DFT results

Sn3S4Se2, As_Se in a sheet, 16.7% As by r²SCAN -> thickness between the outermost atoms 3.435 angstrom, average of the 3 shortest interatomic distances from the doping site 2.710 angstrom, change in the in-plane area per atom -0.655 %
BaMgAsF, slab cut parallel to the (100) plane, about 11 Å thick (on the ordered crystal's own axes), with P for the outermost As by HLE16 -> calculated direct gap E_g,dir 2.073 eV